## W2N (space group I4_1/amd, No. 141)
r2SCAN results
bulk DOS at the Fermi level: 0.504 states/(eV atom)